DFT results

r2SCANh predicts that CaKSb in F-43m has a formation energy of -0.87 eV per atom.
r2SCAN+rVV10 predicts that MgAgSb in F-43m has a formation energy of -0.25 eV per atom.
r2SCAN+D4 gives SbBr4Cl in Pmmn a formation energy of -0.51 eV per atom.
r2SCAN+U gives Cr2SiO4 (chromous orthosilicate) in I-42m a formation energy of -2.31 eV per atom.
r2SCAN gives Ta2BiLuO8 in P2 a formation energy of -2.95 eV per atom.
r2SCAN gives CrKH3 in P63/mmc a formation energy of -0.15 eV per atom.
r2SCAN gives FeMn4H in I4/m a formation energy of 0.00 eV per atom.
r2SCAN+U predicts that Ta2Ti2K4O11 in R-3m has a formation energy of -2.91 eV per atom.